{"compound": "α-cristobalite SiO2(101) with a single-silanol density of 4.9 nm⁻²", "system": "band of the O-H stretch of weakly hydrogen-bonded OH bonded to Si (the lower in wavenumber of 2 such; one mode per cell) at the reacting site after the step O-SiMe3* + ZnEt2 → O-ZnEt* + SiMe3Et (earlier: SiMe3(NMe2) binds at O-H and loses NMe2 as HNMe2), slab model with a cell area of 1.6 nm²", "method": "rev-vdW-DF2", "remark": "such values missed their lab check in r2SCAN+rVV10; the product may have lower forms", "ν̃_harm [cm⁻¹]": 3534}